{"formula": "gas-phase reaction Li(Me-amd) + H2O → Li(OH) + HMe-amd", "case": "Me-amd: N,N'-dimethylacetamidinato", "xc": "ωB97M-V//PBE0-D3(BJ)", "remark": "not checked against measurements", "ΔH_rxn at 298 K [kJ mol⁻¹]": 33.7, "Gibbs free energy of reaction at 298 K and 1 bar [kJ mol⁻¹]": 31, "Gibbs free energy of reaction at 500 K and 1 bar [kJ mol⁻¹]": 29, "Gibbs free energy of reaction at 700 K and 1 bar [kJ mol⁻¹]": 26}